1. Ba2NiPoO6 (Fm-3m): r2SCAN+U site magnetic moment (max.) 1.65 μ_B, Js 0.00 T, energy of the lowest non-ferromagnetic order relative to the ferromagnetic state -78.4 meV per magnetic atom
2. calcium cadmium arsenide Ca2CdAs2 (Cmc21, #36): r²SCAN crystallographic density Dx 4.46 g cm⁻³, decomposition energy ΔEd (compound minus competing phases) -54 meV per atom, atomisation energy per atom 3.32 eV per atom
3. Ti2FeAl (Fm-3m): GGA-PBE site magnetic moment (max.) 1.46 μ_B, Js 0.00 T, magnitude of the spin polarization at the Fermi level 0.0 %, energy of the lowest non-ferromagnetic order relative to the ferromagnetic state -8 meV per magnetic atom
4. CaZnSi2P4 (Pc): r²SCAN ΔEf -0.5 eV per atom